At the PBEsol+DMFT level, NbHf3O8 (space group Cmmm) (+1% strain applied along the [001] axis) shows a computed bandgap energy of 0.5 eV.
According to HSE06+D3(BJ), Ta3SBr7 (space group Cm) (-3% strain applied along the [010] axis) has a computed bandgap energy of 1.5 eV.
According to r2SCAN, IrCr2 (space group Fd-3m) (+1% biaxial strain parallel to (001), zero out-of-plane strain) has a computed bandgap energy of 0.0 eV.
According to LDA, Sr8AuN4 (space group R-3m) (+2.4% shear strain between [11-20] and [0001]) has a computed bandgap energy of 0.0 eV.
At the HSE03 level, TiSiC2 (space group P6_3mc) (-1.5% strain applied along the [11-20] axis) shows a computed bandgap energy of 1.7 eV.
At the PBEsol level, ReSTe (space group F-43m) (+1.5% strain applied along the [110] axis) shows a computed bandgap energy of 0.0 eV.
At the HISS level, GeSeTe (space group Immm) (under an applied pressure of 4.5 GPa) shows a computed bandgap energy of 0.0 eV.
According to r2SCAN, PtIrSr2Si2 (space group P-4m2) (+5.4% [100]/[001] shear strain) has a computed bandgap energy of 0.0 eV.
According to ωB97X, CdLiBr3 (space group C2/m) has a computed bandgap energy of 8.7 eV.
At the HSE06 level, Sr2CaRuO6 (space group I4/m) (-0.8% biaxial strain in the (001) plane) (remark: doubtful) shows a computed bandgap energy of 0.7 eV.
According to CAM-B3LYP, SnPb2SSe2 (space group P-3m1) has a computed bandgap energy of 2.6 eV.
At the r2SCAN level, Zn6RhMn (space group Fm-3m) shows a computed bandgap energy of 0.0 eV.
At the HSE06 level, CoTi (space group Pm-3m) (-3.6% strain applied along the [111] axis) shows a computed bandgap energy of 0.0 eV. As measured, unstrained CoTi (Pm-3m) has a band gap of 0 eV (a metal, no gap).
At the HSE06 level, Ga2Ni2ScSr (space group P-3m1) shows a computed bandgap energy of 0.0 eV.
According to HSE06, tetragonal TiCaO3 (space group I4/mcm) (uniaxially strained by +2.4% along [100], zero transverse strain) has a computed bandgap energy of 3.7 eV. In experiments on unstrained TiCaO3 (Pnma), the band gap is 3.4 eV.
According to SCAN, CuNiIr4 (space group P3m1) (at the lattice parameters of Co4NiCu) has a computed bandgap energy of 0.0 eV.
According to SOGGA11-X, SnCu2P2 (space group I-42d) has a computed bandgap energy of 1.0 eV.
According to M06-SX, SnLa3N2 (space group I4/mmm) has a computed bandgap energy of 0.0 eV.
At the HSE06 level, SnCd3SeTe3 (space group R3m) shows a computed bandgap energy of 1.0 eV.
At the HSE06 level, ScP (space group P63/mmc) (started as wurtzite) shows a computed bandgap energy of 0.0 eV. In the lab, ScP (Fm-3m) shows a band gap of 1.1 eV (p to d gap).
At the PBEsol level, AlSb shows a computed bandgap energy of 1.1 eV. Measurements on it find a band gap of 1.6 eV (zincblende, 0 K).
At the GLLB-SC level, Sn3Mg4GeAs8 (space group P1) shows a computed bandgap energy of 1.5 eV.
At the HSE06 level, KNbO3 (space group Pm-3m) (-0.5% uniaxial strain along [001]) shows a computed bandgap energy of 2.8 eV.
At the HSE06 level, Ga2Rh4CrAl (space group P4/mmm) (under an applied pressure of 12 GPa) shows a computed bandgap energy of 0.0 eV.